First-principles data

Within HSE06 on r²SCAN geometries, an O atom (bonded to 2 In, 1 Ga and 1 Zn; 2.82 Å from the defect) at an O vacancy holding two H (charge +2; as one H on metal and a hydroxyl; the missing O was bonded to 2 Ga and 1 Zn; nearest metals Ga at 1.8 Å, Zn at 1.9 Å, Ga at 2.4 Å, In at 2.8 Å and Zn at 3.6 Å) in non-crystalline InGaZnO4 formed by cooling at 270 kelvin per picosecond (remark: such values missed their lab check; a learned potential made the glass; includes a lasting rearrangement of the glass) is found to have an oxygen-17 quadrupolar coupling C_Q of 2.39 MHz.